Computed values

Calculations on a two-dimensional (2D) nanosheet of monoclinic Nb₂HfTe₆ in C2/m (1-layer-thick film) with HSE06+D3(BJ) yield a computed bandgap of 0.00 eV.

Calculations on Zr2NbAu in P4/mmm with HSE03 yield a computed bandgap of 0.00 eV.

Calculations on the (100) surface of BaAu in Pnma (16.5 Å film) with HSE yield a computed bandgap of 0.00 eV.

With HSE, we obtain for a film with its surfaces parallel to the (111) planes of Mn₈N (film thickness ~8 Å) a computed bandgap of 0.00 eV.